Task: estimate the r2SCAN result for fluorine interstitial (F_i) in a-In-Ga-Zn-O with In:Ga:Zn = 1:3:6 (at a site where it rests at charge -1 as a fluoride ion, with F bonded to Zn at 2.00 Å, Zn at 2.14 Å, Zn at 2.30 Å, Fermi level at the conduction band minimum, against ½F2) (remark: a learned potential made the glass; not checked against measurements; one site in one model).
Answer: formation energy (charge -1) -3.51 eV

Q: What does r2SCAN give for F on O's site in amorphous InGaZnO4 of low density (5.24 g/cm³) (at an O site originally bonded to Ga at 1.82 Å, In at 2.15 Å, In at 2.19 Å, Fermi level at the conduction band minimum, against ½F2 and ½O2) (remark: a learned potential made the glass; not checked against measurements; one site in one model; in a larger cell the conduction band may take its electrons; includes a lasting rearrangement of the glass)?
A: The formation energy (charge -1) is 0.52 eV.

Task: estimate the HSE06 result for an O vacancy near the interface of Al2O3 on Al0.25Ga0.75N(0001) (3.9 Å into the amorphous Al2O3 from interface 2, the N face, (000-1), of Al0.25Ga0.75N against Al2O3, at a site bonded to 4 Al, Fermi level at the VBM of Al0.25Ga0.75N, against O2 molecules) (remark: one site in one model; not checked against measurements).
Answer: formation energy (charge +1) 3.34 eV and formation energy (charge 0) 6.66 eV

Q: What does RPBE//rev-vdW-DF2 give for SiF2I adsorbed on the Si-terminated NiSi2(111) surface (remark: the same calculation in rev-vdW-DF2 missed its lab check)?
A: The formation energy (against HF(g), SiH4(g), HI(g) and H2(g)) is -3.06 eV.

Q: What does optB88-vdW//rev-vdW-DF2 give for MoO2(HCl)(NH2) on Mo/N-terminated β-Mo2N(001) (remark: the same calculation in rev-vdW-DF2 missed its lab check; a bond is so stretched that an adsorbate may be little more than its pieces; some starts fell apart, so it may be short-lived)?
A: The formation energy (against Mo(s), HCl(g), NH3(g), H2O(g) and H2(g)) is -3.70 eV.

Q: What does DD-PBE0 give for the Cl-for-O substitution in amorphous Ga-Zn oxide with 1 Ga to every 1 Zn (at an O site originally bonded to Ga at 1.84 Å, Ga at 1.86 Å, Zn at 1.94 Å, Fermi level at the conduction band minimum, against ½Cl2 and ½O2) (remark: a learned potential made the glass; not checked against measurements; one site in one model; includes a lasting rearrangement of the glass)?
A: The formation energy (charge -1) is 2.48 eV.

Q: What does r2SCAN+rVV10//rev-vdW-DF2 give for the C(CH2CH3)CH2CH2CH2CH2 ring adsorbed on Al/Ir-terminated IrAl(110) (remark: the same calculation in rev-vdW-DF2 missed its lab check)?
A: The formation energy (against CH4(g) and H2(g)) is 5.38 eV.

Q: What does optB88-vdW//rev-vdW-DF2 give for CH2C(CH)CH2O adsorbed on Ru(10-15) (remark: the same calculation in rev-vdW-DF2 missed its lab check)?
A: The formation energy (against CH4(g), H2O(g) and H2(g)) is 2.96 eV.

Task: estimate the DD-PBE0 result for an interstitial O2 molecule in amorphous In-Zn oxide (In:Zn = 1:3) (at a site beside a void where it rests at charge 0 as a triplet O2 molecule, with O bonded to no metal, and O bonded to Zn at 2.47 Å, Fermi level at the conduction band minimum, against O2 gas) (remark: a learned potential made the glass; not checked against measurements, and a related check on crystals missed; without dispersion; one site in one model; includes a lasting rearrangement of the glass).
Answer: formation energy (charge -2) -0.07 eV

Q: What does HSE06 (relaxed in HSE06) give for substitutional F at the O site in a-InGaZnO with In:Ga:Zn = 1:2:1 (at an O site originally bonded to Ga at 1.88 Å, Ga at 1.93 Å, Ga at 1.98 Å, Fermi level at the conduction band minimum, against ½F2 and ½O2) (remark: a learned potential made the glass; not checked against measurements; one site in one model; includes a lasting rearrangement of the glass)?
A: The formation energy (charge -1) is 1.14 eV.

Task: estimate the optB88-vdW//rev-vdW-DF2 result for CH3CHCH adsorbed on the Mo (321) facet (remark: the same calculation in rev-vdW-DF2 missed its lab check; some starts fell apart, so it may be short-lived).
Answer: formation energy (against CH4(g) and H2(g)) 1.52 eV

Q: What does RPBE//rev-vdW-DF2 give for adsorbed CHCHCHC on Si-terminated tetragonal MoSi2(112) (remark: the same calculation in rev-vdW-DF2 missed its lab check)?
A: The formation energy (against CH4(g) and H2(g)) is 5.55 eV.

Task: estimate the RPBE//rev-vdW-DF2 result for cyclo[C(CF3)CHC(CF3)OSiO] adsorbed on Ir(211) (remark: the same calculation in rev-vdW-DF2 missed its lab check).
Answer: formation energy (against HF(g), CH4(g), H2O(g), SiH4(g) and H2(g)) 8.60 eV

Task: estimate the DD-PBE0 result for an interstitial O2 molecule in a-InGaZnO of composition In:Ga:Zn = 2:1:1 (at a site beside a void where it rests at charge 0 as a triplet O2 molecule, with O bonded to In at 2.54 Å, In at 2.57 Å, and O bonded to no metal, Fermi level at the conduction band minimum, against O2 gas) (remark: a learned potential made the glass; not checked against measurements, and a related check on crystals missed; without dispersion; one site in one model; includes a lasting rearrangement of the glass).
Answer: formation energy (charge -2) -0.68 eV

Q: What does RPBE//rev-vdW-DF2 give for Al/Ni-terminated NiAl(110) with adsorbed CH3N(C)CH2CH2N(CH2)CH3 (remark: the same calculation in rev-vdW-DF2 missed its lab check)?
A: The formation energy (against CH4(g), NH3(g) and H2(g)) is 9.51 eV.

Task: estimate the RPBE//rev-vdW-DF2 result for Mo(PF3)4 adsorbed on Si-terminated Mo5Si3(110) (remark: the same calculation in rev-vdW-DF2 missed its lab check; some starts fell apart, so it may be short-lived).
Answer: formation energy (against Mo(s), HF(g), PH3(g) and H2(g)) -5.22 eV

Task: estimate the RPBE//rev-vdW-DF2 result for adsorbed CHC on Rh(211) with preadsorbed O at 5.6 atoms/nm² (1.07 nm² cell) (remark: the same calculation in rev-vdW-DF2 missed its lab check on clean surfaces; the search may have missed a lower arrangement of the layer).
Answer: formation energy (against CH4(g) and H2(g)) 2.76 eV and change in adsorption energy from the clean surface (positive if weaker) 0.49 eV

Task: estimate the optB88-vdW//rev-vdW-DF2 result for CNH2 adsorbed on the Cu (111) facet (remark: the same calculation in rev-vdW-DF2 missed its lab check).
Answer: formation energy (against CH4(g), NH3(g) and H2(g)) 2.38 eV

Q: What does HISS give for Ga on Al's site near the interface of amorphous Al2O3 on amorphous InGaZnO4 (0.3 Å into the amorphous InGaZnO4 from interface 1, at a site bonded to 5 O, Fermi level at the VBM of amorphous InGaZnO4, against α-Ga and fcc Al) (remark: one site in one model; a hybrid's energy for a metal is a doubtful reference; not checked against measurements)?
A: The formation energy (charge 0) is 3.12 eV.

Q: What does HISS give for interstitial H near the interface of HfO2/SiO2 on Si(001) (1.0 Å into the Si from interface 1, the upper (001) face of Si against SiO2, bonded to 2 Si at charge +1, bonded to 1 Si at charge -1, Fermi level at the VBM of Si, against H2 molecules) (remark: one site in one model; probably a metastable form; its depth differs with its charge; not checked against measurements)?
A: The formation energy (charge -1) is 2.24 eV.

Q: What does HSE06 give for a single water molecule incorporated molecularly or as two hydroxyl groups in amorphous indium gallium zinc oxide (In:Ga:Zn = 4:2:3) (at a site beside a void where it rests at charge 0 as two hydroxyls, with O bonded to Zn at 2.00 Å, In at 2.28 Å, In at 2.30 Å, and O bonded to Ga at 1.92 Å, In at 2.25 Å, Fermi level at the conduction band minimum, against water vapour) (remark: a learned potential made the glass; not checked against measurements, and a related check on crystals missed; without dispersion; one site in one model)?
A: The formation energy (charge 0) is -1.38 eV.

Q: What does r2SCAN give for near-interface H interstitial in nitrided SiO2/4H-SiC on the polar faces (1.5 Å into the amorphous SiO2 from interface 1, the Si face, (0001), of 4H-SiC against nitrided SiO2, bonded to 1 C at charge +2, bonded to 1 C at charge -1, Fermi level at the VBM of 4H-SiC, against H2 molecules) (remark: one site in one model; includes a wider rearrangement of the stack; not converged with the cell's size; not checked against measurements)?
A: The formation energy (charge +1) is -2.12 eV.

Task: estimate the HSE06 result for O interstitial near the amorphous SiO2/amorphous InGaZnO4 interface (6.2 Å into the amorphous InGaZnO4 from interface 2, bonded to 1 In + 1 O + 1 Zn at charge +2, bonded to 2 Ga + 1 In + 1 Zn at charge -2, Fermi level at the VBM of amorphous InGaZnO4, against O2 molecules) (remark: one site in one model; not converged with the cell's size; an unsure charge correction; not checked against measurements).
Answer: formation energy (charge +2) -1.36 eV

Task: estimate the r2SCAN+rVV10//rev-vdW-DF2 result for CH3N(CH3)CH2C(CH2)O adsorption on Ni-terminated δ-Ni2Si(100), axes ordered b < a < c (remark: the same calculation in rev-vdW-DF2 missed its lab check).
Answer: formation energy (against CH4(g), H2O(g), NH3(g) and H2(g)) 3.92 eV